Relaxed structures from a DFT study of a neutral In atom on Al's site in clean AlAs(001)-c(4×4)β

They can include metastable forms and reference structures, such as a clean host or a free molecule. Learned potentials proposed many of the starting structures, and made any amorphous part.

A slab (Al47As62H12In), relaxed in r2SCAN+rVV10 with the first 28 atoms held:
122
Lattice="11.331 0 0 0 11.331 0 0 0 32.5" pbc="T T F"
H 3.426 0.594 6
H 9.092 0.594 6
H 5.072 2.239 6
H 10.737 2.239 6
H 0.594 3.426 6
H 6.259 3.426 6
H 3.426 6.259 6
H 9.092 6.259 6
H 5.072 7.904 6
H 10.737 7.904 6
H 0.594 9.092 6
H 6.259 9.092 6
As 4.249 1.416 6.994
As 9.915 1.416 6.994
As 1.416 4.249 6.994
As 7.082 4.249 6.994
As 4.249 7.082 6.994
As 9.915 7.082 6.994
As 1.416 9.915 6.994
As 7.082 9.915 6.994
Al 0 0 8.41
Al 5.665 0 8.41
Al 2.833 2.833 8.41
Al 8.498 2.833 8.41
Al 0 5.665 8.41
Al 5.665 5.665 8.41
Al 2.833 8.498 8.41
Al 8.498 8.498 8.41
As 1.429 1.382 9.829
As 7.091 1.383 9.826
As 4.216 4.258 9.828
As 9.879 4.263 9.825
As 7.096 7.046 9.825
As 1.428 7.051 9.826
As 4.214 9.928 9.827
As 9.884 9.926 9.828
Al 5.636 2.802 11.225
Al 11.3 2.806 11.214
Al 5.638 8.468 11.212
Al 11.305 8.47 11.225
Al 2.771 5.606 11.267
Al 8.438 5.605 11.276
Al 2.773 11.27 11.278
Al 8.437 11.272 11.267
As 9.866 1.391 12.634
As 4.222 7.037 12.632
As 9.878 7.045 12.649
As 4.214 1.376 12.653
As 1.352 4.209 12.673
As 7.03 4.197 12.687
As 1.368 9.86 12.692
As 7.038 9.853 12.671
Al 2.791 2.801 14.062
Al 8.465 2.793 14.093
Al 5.621 5.632 14.085
Al 11.271 5.627 14.093
Al 2.808 8.43 14.072
Al 8.46 8.443 14.086
Al 5.634 11.284 14.072
Al 11.263 11.301 14.062
As 1.298 1.449 15.441
As 7.042 1.371 15.495
As 4.203 4.209 15.489
As 9.855 4.223 15.536
As 1.376 7.036 15.495
As 7.054 7.024 15.52
As 4.284 9.794 15.464
As 9.869 9.875 15.489
Al 5.637 2.808 16.903
Al 2.779 5.609 16.909
Al 11.274 8.444 16.903
Al 8.464 11.294 16.909
Al 11.274 2.808 16.954
Al 8.445 5.628 16.969
Al 5.655 8.426 16.961
In 2.78 11.291 16.975
As 4.175 7.012 18.345
As 9.878 1.343 18.356
As 4.286 1.492 18.444
As 1.404 4.199 18.361
As 7.024 4.185 18.359
As 9.892 7.052 18.354
As 7.065 9.902 18.35
As 1.252 9.79 18.451
Al 8.452 2.758 19.759
Al 5.538 5.543 19.762
Al 11.317 5.626 19.759
Al 2.76 8.417 19.781
Al 8.536 8.538 19.762
Al 5.658 11.32 19.78
Al 2.785 2.812 19.862
Al 11.263 11.294 19.863
As 7.036 7.041 20.96
As 9.941 4.136 21.109
As 4.138 9.939 21.095
As 1.371 1.375 21.243
As 7.059 1.374 21.253
As 1.372 7.017 21.254
As 4.175 4.192 21.367
As 9.885 9.903 21.368
Al 8.455 5.618 22.282
Al 5.617 8.462 22.285
Al 5.535 2.609 22.734
Al 11.287 2.79 22.696
Al 0.137 8.542 22.734
Al 2.793 11.285 22.679
Al 8.547 0.14 22.763
Al 2.606 5.528 22.763
As 7.098 4.327 23.823
As 9.749 6.978 23.82
As 4.323 7.105 23.828
As 6.972 9.755 23.831
As 4.125 1.289 24.249
As 1.457 9.951 24.247
As 9.956 1.46 24.275
As 1.286 4.119 24.276
As 8.853 3.394 25.333
As 10.684 5.226 25.332
As 6.13 6.134 25.253
As 7.946 7.946 25.254
As 3.384 8.86 25.332
As 5.215 10.692 25.333

A slab (Al47As62H12In), relaxed in r2SCAN+rVV10 with the first 28 atoms held:
122
Lattice="11.331 0 0 0 11.331 0 0 0 32.5" pbc="T T F"
H 3.426 0.594 6
H 9.092 0.594 6
H 5.072 2.239 6
H 10.737 2.239 6
H 0.594 3.426 6
H 6.259 3.426 6
H 3.426 6.259 6
H 9.092 6.259 6
H 5.072 7.904 6
H 10.737 7.904 6
H 0.594 9.092 6
H 6.259 9.092 6
As 4.249 1.416 6.994
As 9.915 1.416 6.994
As 1.416 4.249 6.994
As 7.082 4.249 6.994
As 4.249 7.082 6.994
As 9.915 7.082 6.994
As 1.416 9.915 6.994
As 7.082 9.915 6.994
Al 0 0 8.41
Al 5.665 0 8.41
Al 2.833 2.833 8.41
Al 8.498 2.833 8.41
Al 0 5.665 8.41
Al 5.665 5.665 8.41
Al 2.833 8.498 8.41
Al 8.498 8.498 8.41
As 1.429 1.383 9.83
As 7.101 1.368 9.824
As 4.214 4.262 9.837
As 9.892 4.258 9.819
As 7.094 7.047 9.83
As 1.416 7.052 9.824
As 4.208 9.943 9.818
As 9.88 9.927 9.835
Al 5.637 2.78 11.209
Al 11.304 2.803 11.223
Al 5.638 8.494 11.197
Al 11.3 8.471 11.232
Al 2.749 5.605 11.269
Al 8.459 5.606 11.26
Al 2.77 11.274 11.283
Al 8.44 11.268 11.292
As 7.109 4.119 12.619
As 4.139 7.135 12.575
As 4.214 1.376 12.661
As 9.894 1.377 12.658
As 1.355 4.193 12.699
As 9.876 7.044 12.659
As 1.355 9.873 12.696
As 7.022 9.854 12.697
Al 2.769 2.755 14.096
Al 8.49 2.772 14.106
In 5.621 5.642 14.102
Al 11.271 5.624 14.104
Al 2.787 8.476 14.104
Al 8.48 8.466 14.099
Al 5.611 11.284 14.103
Al 11.287 11.302 14.1
As 1.366 1.36 15.538
As 7.042 1.37 15.503
As 1.377 7.036 15.503
As 9.881 9.886 15.508
As 4.124 4.128 15.582
As 9.867 4.212 15.552
As 7.126 7.12 15.623
As 4.208 9.872 15.551
Al 5.614 2.757 16.937
Al 2.754 5.609 16.944
Al 11.302 8.467 16.915
Al 8.463 11.297 16.923
Al 11.294 2.788 16.969
Al 8.472 5.629 17.006
Al 5.634 8.476 16.999
Al 2.784 11.289 16.975
As 9.877 1.345 18.369
As 4.201 1.389 18.387
As 1.388 4.198 18.393
As 7.012 4.172 18.359
As 4.175 7.014 18.354
As 9.925 7.068 18.377
As 1.343 9.873 18.374
As 7.067 9.922 18.383
Al 2.785 2.782 19.848
Al 8.447 2.76 19.766
Al 5.538 5.539 19.764
Al 11.318 5.631 19.79
Al 2.763 8.444 19.766
Al 8.543 8.54 19.771
Al 5.63 11.32 19.79
Al 11.292 11.293 19.842
As 7.04 7.038 20.958
As 9.933 4.136 21.121
As 4.137 9.933 21.12
As 1.372 1.371 21.253
As 7.042 1.38 21.251
As 1.382 7.04 21.251
As 4.174 4.174 21.351
As 9.907 9.907 21.355
Al 8.451 5.619 22.292
Al 5.623 8.453 22.29
Al 8.549 0.142 22.743
Al 5.531 2.611 22.744
Al 11.285 2.789 22.696
Al 2.612 5.529 22.745
Al 0.142 8.548 22.743
Al 2.79 11.284 22.696
As 7.095 4.329 23.834
As 9.752 6.98 23.822
As 4.33 7.095 23.83
As 6.982 9.752 23.824
As 4.128 1.289 24.262
As 9.95 1.458 24.268
As 1.289 4.126 24.262
As 1.458 9.949 24.267
As 8.856 3.393 25.334
As 10.689 5.226 25.33
As 6.135 6.136 25.265
As 7.952 7.95 25.258
As 3.393 8.853 25.332
As 5.225 10.687 25.33

A slab (Al47As62H12In), relaxed in r2SCAN+rVV10 with the first 28 atoms held:
122
Lattice="11.331 0 0 0 11.331 0 0 0 32.5" pbc="T T F"
H 3.426 0.594 6
H 9.092 0.594 6
H 5.072 2.239 6
H 10.737 2.239 6
H 0.594 3.426 6
H 6.259 3.426 6
H 3.426 6.259 6
H 9.092 6.259 6
H 5.072 7.904 6
H 10.737 7.904 6
H 0.594 9.092 6
H 6.259 9.092 6
As 4.249 1.416 6.994
As 9.915 1.416 6.994
As 1.416 4.249 6.994
As 7.082 4.249 6.994
As 4.249 7.082 6.994
As 9.915 7.082 6.994
As 1.416 9.915 6.994
As 7.082 9.915 6.994
Al 0 0 8.41
Al 5.665 0 8.41
Al 2.833 2.833 8.41
Al 8.498 2.833 8.41
Al 0 5.665 8.41
Al 5.665 5.665 8.41
Al 2.833 8.498 8.41
Al 8.498 8.498 8.41
As 1.444 1.375 9.82
As 7.095 1.382 9.835
As 4.2 4.268 9.826
As 9.88 4.262 9.83
As 1.429 7.047 9.834
As 7.091 7.06 9.819
As 4.215 9.928 9.829
As 9.885 9.914 9.826
Al 5.615 2.802 11.209
Al 11.325 2.806 11.199
Al 5.635 8.472 11.221
Al 11.306 8.465 11.232
Al 2.768 5.608 11.292
Al 8.439 5.626 11.26
Al 8.436 11.249 11.269
Al 2.777 11.267 11.283
As 9.963 1.309 12.577
As 6.953 4.275 12.619
As 4.214 1.376 12.661
As 1.353 4.193 12.699
As 9.877 7.043 12.66
As 4.208 7.065 12.655
As 1.38 9.848 12.696
As 7.022 9.856 12.697
Al 2.791 2.778 14.094
In 8.475 2.794 14.11
Al 11.293 5.647 14.107
Al 5.6 5.657 14.098
Al 8.457 8.444 14.097
Al 2.809 8.454 14.108
Al 5.588 11.263 14.105
Al 11.31 11.28 14.095
As 1.377 1.373 15.53
As 4.203 4.21 15.498
As 1.388 7.048 15.512
As 7.043 7.037 15.536
As 9.869 9.876 15.498
As 6.96 1.291 15.587
As 9.951 4.296 15.64
As 4.196 9.861 15.559
Al 5.588 2.785 16.936
Al 2.783 5.609 16.922
Al 11.297 8.472 16.915
Al 8.463 11.269 16.944
Al 11.324 2.787 16.992
Al 8.445 5.657 17.006
Al 5.635 8.447 16.975
Al 2.78 11.293 16.974
As 9.879 1.342 18.365
As 4.185 1.406 18.386
As 1.424 4.203 18.393
As 7.011 4.174 18.359
As 4.178 7.012 18.358
As 9.908 7.086 18.376
As 1.339 9.878 18.373
As 7.063 9.886 18.382
Al 8.448 2.759 19.76
Al 5.54 5.538 19.769
Al 11.32 5.635 19.767
Al 2.761 8.446 19.761
Al 8.541 8.539 19.793
Al 5.628 11.318 19.766
Al 11.291 11.295 19.846
Al 2.788 2.784 19.869
As 7.039 7.031 20.971
As 9.94 4.138 21.107
As 4.137 9.938 21.111
As 7.04 1.374 21.237
As 1.377 7.041 21.242
As 1.368 1.371 21.261
As 4.181 4.176 21.363
As 9.907 9.912 21.364
Al 8.458 5.613 22.292
Al 5.619 8.458 22.288
Al 8.544 0.147 22.744
Al 5.538 2.606 22.743
Al 11.281 2.793 22.696
Al 2.608 5.533 22.742
Al 0.144 8.547 22.742
Al 2.792 11.283 22.695
As 7.101 4.323 23.834
As 9.754 6.979 23.822
As 4.327 7.099 23.827
As 6.98 9.753 23.823
As 4.132 1.287 24.261
As 9.945 1.463 24.267
As 1.288 4.13 24.261
As 1.461 9.948 24.266
As 8.858 3.397 25.342
As 10.69 5.23 25.334
As 6.134 6.135 25.257
As 7.95 7.949 25.253
As 3.394 8.853 25.335
As 5.226 10.686 25.332

A slab (Al47As62H12In), relaxed in r2SCAN+rVV10 with the first 28 atoms held:
122
Lattice="11.331 0 0 0 11.331 0 0 0 32.5" pbc="T T F"
H 3.426 0.594 6
H 9.092 0.594 6
H 5.072 2.239 6
H 10.737 2.239 6
H 0.594 3.426 6
H 6.259 3.426 6
H 3.426 6.259 6
H 9.092 6.259 6
H 5.072 7.904 6
H 10.737 7.904 6
H 0.594 9.092 6
H 6.259 9.092 6
As 4.249 1.416 6.994
As 9.915 1.416 6.994
As 1.416 4.249 6.994
As 7.082 4.249 6.994
As 4.249 7.082 6.994
As 9.915 7.082 6.994
As 1.416 9.915 6.994
As 7.082 9.915 6.994
Al 0 0 8.41
Al 5.665 0 8.41
Al 2.833 2.833 8.41
Al 8.498 2.833 8.41
Al 0 5.665 8.41
Al 5.665 5.665 8.41
Al 2.833 8.498 8.41
Al 8.498 8.498 8.41
As 1.429 1.382 9.832
As 7.11 1.375 9.823
As 4.214 4.261 9.837
As 9.866 4.268 9.819
As 7.094 7.047 9.828
As 1.425 7.059 9.824
As 4.219 9.914 9.819
As 9.881 9.927 9.835
Al 5.661 2.804 11.207
Al 11.279 2.804 11.201
Al 5.639 8.466 11.221
Al 11.302 8.472 11.232
Al 2.772 5.627 11.271
Al 8.435 5.608 11.281
Al 2.772 11.248 11.261
Al 8.442 11.269 11.292
As 4.296 1.296 12.578
As 1.276 4.271 12.622
As 9.883 1.389 12.661
As 7.031 4.199 12.696
As 4.22 7.053 12.658
As 9.865 7.056 12.655
As 7.034 9.843 12.694
As 1.368 9.862 12.7
In 2.793 2.773 14.1
Al 8.468 2.794 14.103
Al 11.248 5.646 14.106
Al 5.644 5.658 14.098
Al 8.457 8.443 14.101
Al 2.807 8.454 14.104
Al 5.633 11.263 14.104
Al 11.265 11.279 14.097
As 7.042 1.372 15.503
As 1.376 7.037 15.503
As 7.053 7.047 15.544
As 9.858 9.864 15.507
As 1.293 1.289 15.616
As 9.865 4.211 15.552
As 4.286 4.292 15.584
As 4.205 9.872 15.551
Al 5.64 2.784 16.937
Al 2.779 5.636 16.944
Al 11.299 8.465 16.916
Al 8.46 11.295 16.922
Al 11.268 2.786 16.992
Al 8.446 5.627 16.982
Al 5.631 8.452 16.974
Al 2.781 11.265 16.998
As 9.858 1.34 18.388
As 4.202 1.406 18.364
As 1.403 4.2 18.37
As 7.028 4.174 18.382
As 4.176 7.031 18.377
As 9.906 7.064 18.358
As 1.337 9.856 18.393
As 7.061 9.904 18.362
Al 2.786 2.784 19.841
Al 8.447 2.759 19.79
Al 5.539 5.542 19.77
Al 11.318 5.63 19.766
Al 2.76 8.446 19.79
Al 8.539 8.538 19.764
Al 5.628 11.321 19.765
Al 11.288 11.291 19.848
As 7.041 7.041 20.963
As 9.946 4.14 21.12
As 4.139 9.947 21.12
As 1.373 1.374 21.249
As 7.032 1.371 21.25
As 1.371 7.031 21.251
As 4.172 4.173 21.351
As 9.901 9.903 21.354
Al 8.457 5.62 22.289
Al 5.622 8.461 22.288
Al 8.544 0.137 22.742
Al 5.525 2.607 22.744
Al 11.291 2.791 22.698
Al 2.606 5.525 22.745
Al 0.137 8.545 22.741
Al 2.791 11.292 22.698
As 7.096 4.326 23.824
As 9.75 6.979 23.828
As 4.326 7.097 23.821
As 6.979 9.752 23.83
As 4.124 1.292 24.271
As 9.948 1.457 24.261
As 1.292 4.124 24.271
As 1.456 9.949 24.26
As 8.853 3.39 25.33
As 10.686 5.222 25.333
As 6.129 6.132 25.255
As 7.945 7.945 25.26
As 3.388 8.851 25.328
As 5.219 10.686 25.333
